First-principles data

[DFT (LDA)] Li-Mg compound LiMg₇ (space group P6̄m2, #187), cadmium-for-magnesium substitution (site 3 of 3), doped at 1 in 21, biaxially strained by +0.5% in the (0001) plane: D(E) averaged from about 0.4 eV below to about 0.4 eV above EF = 0.381 states/eV per atom
[DFT-PBE] PdNb₂SeS₅, ultrathin sheet: D(E) averaged from about 0.4 eV below to about 0.4 eV above EF = 0.188 states/eV per atom, ΔE_mix vs. isostructural 2D PdNb₂S₆ and 2D PdNb₂Se₆ = 3.055 meV atom⁻¹
[DFT-PBE] TaW₂CN₂ (space group Cm, #8), phosphorus-for-nitrogen substitution (next to 3 Ta and 3 W), doped with 8.33% phosphorus: a-axis lattice constant = 7.698 Å, b-axis length = 2.947 Å, cell parameter along the c axis = 5.870 Å, doped-site bond distance d_avg, averaged over the 6 nearest neighbours = 2.335 Å, ΔV/V (per-atom volumes) = 2.545 %
[DFT (LDA)] Al₃GaN₄ (aluminum gallium nitride) (space group Pm3̄m, #221), tin-for-gallium substitution, site fraction 1/4 (remark: doubtful): cell spin magnetic moment = 0.000 Bohr magnetons, largest local magnetic moment (spin contribution) = 0.000 Bohr magnetons
[DFT-PBE] Hf₂Si₂PI (space group P4mm, #99), neutral phosphorus vacancy, 24-atom host supercell: average outward movement of the atoms coordinating the defect site = 0.068 Å, largest displacement of a host atom = 0.151 Å
[DFT-PBEsol] MnRuP2 (space group Pmn21), (100) surface, 5.9 Å film (remark: doubtful): D(E) averaged from about 0.2 eV below to about 0.2 eV above EF = 1.195 states/eV per atom
[DFT-PBE] hcp aluminum(101̄0) surface (space group P6₃/mmc, #194), thickness t = 4.9 Å: average distance from each atom to its closest neighbor = 2.783 Å, slab thickness between the outermost nuclei = 2.478 Å, minimum atomic pair distance r_min = 2.783 Å
[DFT-PBEsol] Hf₆C₅ (hafnium carbide) (space group C2/m, #12), (110) surface plane, thickness t = 4.7 Å: average distance from each atom to its closest neighbor = 2.145 Å, slab thickness between the outermost nuclei = 3.618 Å, minimum atomic pair distance r_min = 2.103 Å